DFT results

1. Ni7Cu2(11-20) (P-31m), slab thickness = 4.3 Å: PBEsol+DMFT largest persistent d-electron local moment in the paramagnet 0.723 μ_B, largest instantaneous d-electron local moment 1.030 μ_B, mass enhancement m*/m 4.027
2. ZrGaSe (P4/nmm): HISS density of electronic states g(E) within roughly 0.2 eV on either side of the Fermi level 0.318 states/eV per atom